Simulation summary

Within r²SCAN, hafnium diboride (P-3m1) is found to have a DOS within ~0.4 eV of EF of 0.086 states/eV per atom. Within r2SCAN+rVV10, AlCu2Ti (Fm-3m) is found to have a DOS within ~0.4 eV of EF of 0.425 states/eV per atom. The neutral point defect V_Si (next to 1 Ge and 3 Si) in ordered Sn0.6Ge0.1Si0.3 (P1) (30-atom host supercell) was studied in OFR2 (remark: doubtful: a label or description may not fit the structure that was computed), where its DOS within ~0.4 eV of EF equals 0.256 states/eV per atom. Pd2ScMg2 (P-3m1) was studied in LDA, where its DOS within ~0.4 eV of EF equals 0.549 states/eV per atom. Within HSE06, In4CuAg (P4/mmm) is found to have a DOS within ~0.4 eV of EF of 0.318 states/eV per atom. The point defect Zn_Pd (site 4 of 4) in Sn2GaPd9 (P4/mmm) (with 5.56% zinc) was studied in r²SCAN, where its DOS within ~0.4 eV of EF equals 0.301 states/eV per atom. Within LDA, Ti8CN4 (P-4m2) is found to have a DOS within ~0.4 eV of EF of 0.541 states/eV per atom. Within AM05, Cd substituting for Al (site 2 of 2) in D022 NbAl3 (I4/mmm) (1 in 27) is found to have a DOS within ~0.4 eV of EF of 0.226 states/eV per atom. Within BEEF-vdW, dimolybdenum carbide (P-31m) is found to have a DOS within ~0.4 eV of EF of 0.677 states/eV per atom. CoHfGe (Pnma) was studied in r²SCAN, where its DOS within ~0.4 eV of EF equals 0.654 states/eV per atom. The point defect W_Mo in Ir6FeMo (P4/mmm) (1 of 4 replaced) was studied in r²SCAN (remark: not the ground state), where its DOS within ~0.4 eV of EF equals 0.673 states/eV per atom, its spin polarization P close to the Fermi level equals 15.22 %, its cell spin magnetic moment equals 16.23 μ_B and its maximum spin magnetic moment on a single atom equals 3.395 μ_B. A neutral O vacancy (site 3 of 4) in TiHf2NbO8 (P1) (36-atom cell) was studied in HSE06, where its DOS within ~0.4 eV of EF equals 0.057 states/eV per atom, its spin polarization P close to the Fermi level equals 69.92 %, its cell spin magnetic moment equals 3 μ_B and its maximum spin magnetic moment on a single atom equals 0.692 μ_B. Within r²SCAN, the point defect Al_In (4-fold site) in In2ScS4 (Imma) (1 of 8 replaced) is found to have a DOS within ~0.4 eV of EF of 0.310 states/eV per atom. Within r2SCAN+D3(BJ)+SOC, the neutral point defect Y_Al in AlY2Mg (P4/mmm) (32-atom host supercell) is found to have a DOS within ~0.4 eV of EF of 0.793 states/eV per atom. Within PBEsol, Ru3Zr2Hf (P-3m1) is found to have a DOS within ~0.4 eV of EF of 0.324 states/eV per atom, a Voigt–Reuss–Hill shear modulus of 89.50 GPa, a Young's modulus E in the Hill approximation of 234.1 GPa, a C11 of 316.5 GPa, a C12 of 137.7 GPa and a C13 of 154.3 GPa. Within vdW-DF-cx, the point defect Sn_Zn in ZnCu2Sc3 (P4/mmm) (1 of 4 replaced) is found to have a DOS within ~0.4 eV of EF of 0.813 states/eV per atom. Within HSE06, the neutral point defect Ir_Nb (site 1 of 2) in AlIrMo4Nb2 (Pm) (32-atom host supercell) is found to have a DOS within ~0.4 eV of EF of 0.704 states/eV per atom. The point defect P_S (site 2 of 4) in SnMo3S4Se4 (P3m1) (1 of 12 replaced) was studied in LDA, where its DOS within ~0.4 eV of EF equals 0.222 states/eV per atom. Within LDA, a neutral Zr vacancy (next to 6 Te) in Zr3Se2Te4 (P-3m1) (36-atom cell) is found to have a DOS within ~0.4 eV of EF of 0.422 states/eV per atom. VBa2S4 (P2_1/m) was studied in r²SCAN, where its DOS within ~0.4 eV of EF equals 0.263 states/eV per atom, its spin polarization P close to the Fermi level equals 99.22 % and its maximum spin magnetic moment on a single atom equals 0.908 μ_B. The point defect Sc_Y in CoYSi (P4/nmm) (1 of 8 replaced) was studied in r²SCAN (remark: doubtful: the cells may be in different spin or electronic states, so their differences needn't come from the stated change), where its DOS within ~0.4 eV of EF equals 0.615 states/eV per atom and its cell spin magnetic moment equals 2.05 μ_B. Within optB86b-vdW, SnPd4Ni2Sr2 (C2) is found to have a DOS within ~0.4 eV of EF of 0.648 states/eV per atom. Within LDA, the neutral point defect Ta_i in TaCs2Br6 (Fm-3m) (36-atom host supercell) is found to have a DOS within ~0.4 eV of EF of 0.657 states/eV per atom. Within LDA, a neutral Ru vacancy in V6RuPd (Pm-3) (32-atom cell) is found to have a DOS within ~0.4 eV of EF of 1.181 states/eV per atom.